DFT results

amorphous Ga-Zn oxide (Ga:Zn = 1:5), 60 Zn atoms, defect-free, quenched sample 7 by r2SCAN meta-GGA (remark: not checked against measurements; a learned potential made the glass) -> initial-state contribution to the zinc 1s binding-energy shift, averaged over the 53 atoms bonded to 4 O and referenced to the average of all zinc atoms -0.01 eV, initial-state contribution to the zinc 1s binding-energy shift, averaged over the 5 atoms bonded to 5 O and referenced to the average of all zinc atoms -0.17 eV